Simulation summary

Crystal  Space group  Case  Functional  Result
W3S5Se  -  two-dimensional (2D) nanosheet, ε = +2.25% along the shortest lattice translation, zero transverse strain  DFT (r2SCAN)  electron effective mass 0.29 m₀
Nb2ZrSnS8  P3m1  +1.6% biaxial strain in (0001), no Poisson relaxation  r²SCAN+D3(BJ)+SOC  DOS within ~0.4 eV of EF 0.356 states/eV per atom
Al2Co4NbTi  P-4m2  +0.5% biaxial strain parallel to (001)  DFT (PBE)  strain energy 0.446 meV atom⁻¹; mean in-plane stress (negative in compression) 1.292 GPa
Ti3NbO8  C222  +1% biaxial strain parallel to (001)  MACE-MPA-0 (machine-learned potential)  strain energy 1.372 meV atom⁻¹; mean in-plane stress (negative in compression) 1.775 GPa